Calculated properties

O elimination from adsorbed IrO(cod), giving Ir(cod)* and O*, on Ir(100), cod: 1,5-cyclooctadiene
functional: rev-vdW-DF2
remark: this method puts whole depositions too far uphill
ΔE of reaction with adsorbates at infinite separation: -0.42 eV

gaseous SiH3Ph, name: phenylsilane
functional: binary-encounter-Bethe (BEB) theory on G0W0 levels//ωB97X-D3(BJ)
remark: not checked against measurements
k_ion (Maxwellian electrons, kBT = 2 eV): 5.5e-16 m³/s
k_ion (Maxwellian electrons, kBT = 3 eV): 4.3e-15 m³/s
k_ion (Maxwellian electrons, kBT = 5 eV): 2.7e-14 m³/s
k_ion (Maxwellian electrons, kBT = 10 eV): 1.3e-13 m³/s

Ge (germanium) (No. 227), ordered alloy formed by replacing 1 out of every 16 Ge atoms with In, neutral Ge15In cell of symmetry F-43m
functional: RPBE
average lattice constant a (per host unit cell): 5.880 Å

GaAs (F-43m), ordered alloy with Al on 1 of 8 Ga sites, neutral Ga7AlAs8 cell of symmetry F-43m, in shear on (111) along [11-2], other stresses relaxed
functional: GGA-PBEsol
Cauchy shear stress τ under 1.4% shear deformation: 0.48 GPa
Cauchy shear stress τ under 3.5% shear deformation: 1.15 GPa
Cauchy shear stress τ under 7% shear deformation: 2.17 GPa
Cauchy shear stress τ under 10.5% shear deformation: 3.02 GPa
Cauchy shear stress τ under 14% shear deformation: 3.73 GPa
Cauchy shear stress τ under 17.5% shear deformation: 4.29 GPa

polar orthorhombic (Pca21) HfO2 with Tm on 12.5% of the cation sites and compensating vacancies on 3.12% of the O sites, stress-free, one quasi-random Hf28Tm4O62 cell
functional: HSE06 on r²SCAN+rVV10 geometries
remark: not checked against measurements; 4f levels left out
calculated band gap (counting any defect levels): 5.43 eV

post-reaction complex of the ligand exchange IrCl(CO)₃ + Al(C₂H₅)₃ → Ir(C₂H₅)(CO)₃ + Al(C₂H₅)₂Cl in the gas phase, singlet
functional: PBE0-D3(BJ)//ωB97X-D3(BJ)
remark: not checked against measurements
enthalpy minus the summed enthalpies of the isolated reactants, all at 298 K: -140.2 kJ/mol

Se-doped cubic BN (F-43m) with 1.56% of the N sites substituted (1.3×10²¹ cm⁻³), periodic array of neutral dopants, at the undoped r2SCAN lattice, no spin-orbit coupling
functional: r²SCAN
remark: not checked against measurements
calculated bandgap of the undoped material: 4.991 eV

amorphous In-Ga oxide (In:Ga = 2:1), O atom (of a hydroxyl; neighbours In at 2.15 Å (which has 6 O), In at 2.16 Å (6 O); H at 0.969 Å; 0.97 Å from the defect) at interstitial H (charge +1; as a hydroxyl; nearest metals In at 2.5 Å, In at 2.6 Å, In at 2.8 Å, Ga at 2.9 Å and In at 3.0 Å)
functional: LAK with a full core hole on r²SCAN geometries
remark: such values missed their lab check; a learned potential made the glass; includes a lasting rearrangement of the glass
O K-edge XANES onset shift (same atom, with defect minus without): 1.03 eV
O K-edge absorption centroid shift relative to the same atom without the defect: 0.30 eV